Computed values

[ωB97M-V//ωB97X-D3(BJ)] gas-phase dissociative ionization e⁻ + Sb(OMe)3 → Sb(OMe)2 + OCH3⁺ (rearranged) + 2 e⁻ (remark: not checked against measurements): thermodynamic threshold (T = 0 K) = 10.36 eV
[ωB97M-V//ωB97X-D3(BJ)] gas-phase electron-impact dissociative ionization SbFBr2 + e⁻ → F⁺ + SbBr2 + 2e⁻ (remark: not checked against measurements): thermodynamic threshold (T = 0 K) = 21.93 eV
[CCSD(T)//ωB97X-D3(BJ)] gas-phase dissociative ionization e⁻ + SiH3(vinyl) → SiH2(vinyl)⁺ + H + 2 e⁻ (remark: not checked against measurements): thermodynamic threshold (T = 0 K) = 11.01 eV
[B2GP-PLYP-D3(BJ)//ωB97X-D3(BJ)] gas-phase dissociative electron attachment e⁻ + P(vinyl)2 → P(vinyl) + C2H3⁻ (remark: not checked against measurements): thermodynamic threshold (T = 0 K) = 2.58 eV
[B2GP-PLYP-D3(BJ)//ωB97X-D3(BJ)] the gas-phase dissociative electron attachment e⁻ + AlCl(OtBu) → Al(OtBu) + Cl⁻ (remark: not checked against measurements): thermodynamic threshold (T = 0 K) = -0.52 eV
[CCSD(T)//ωB97X-D3(BJ)] La⁻ production from gas-phase LaCl by electron attachment with Cl atom loss (remark: not checked against measurements; a ground state's spin is unsure; an atom's spin-orbit lowering may be too small): thermodynamic threshold (T = 0 K) = 4.60 eV
[PBE0-D3(BJ)//ωB97X-D3(BJ)] electron-impact ion-pair formation from gas-phase B(SiH3)3 yielding B(SiH3)2⁺ and SiH3⁻ (remark: not checked against measurements): thermodynamic threshold (T = 0 K) = 9.45 eV
[B2GP-PLYP-D3(BJ)//ωB97X-D3(BJ)] gas-phase electron-impact dissociative ionization ZrClBr3 + e⁻ → Cl⁺ + ZrBr3 + 2e⁻ (remark: not checked against measurements): thermodynamic threshold (T = 0 K) = 17.83 eV